Formula	Space group	System	Method	Result
Al3Br2Li2NaSb2Te2	Pmc21, #26	-	r²SCAN+rVV10	atomic volume 29.3 A^3/atom
IrPtRe	Pnma, #62	-	r²SCAN+rVV10	enthalpy of formation -0.08 eV atom⁻¹
LaMnSbO6	P312	-	r²SCAN+U	shear modulus μ 61 GPa; elastic modulus 161 GPa
CsSc3Te5	P21/m, #11	-	r²SCAN+rVV10	bulk modulus K 32 GPa
La2Ce2O7	Fd-3m	(110) surface	r²SCAN+rVV10	surface energy per unit area 1.15 J/m²
Au5MgRa3	Pmmn, #59	-	r2SCAN meta-GGA	bulk modulus K 41 GPa
PrNi4Ru	Cmmm	(221) surface	r2SCAN meta-GGA	surface energy per unit area 1.94 J/m²
CoMn2AuO6	C2/m	-	r²SCAN+U	shear modulus μ 40 GPa; elastic modulus 107 GPa